TiScBa₂O₆ (space group Fm3̄m), V(Ba) (q = 0) defect, supercell of 30 atoms by PBEsol → DOS within ~0.4 eV of EF 0.646 states/eV per atom, spin polarization near EF -52.59 %, total magnetization of the cell 4.965 μ_B, maximum site-projected spin moment 0.317 μ_B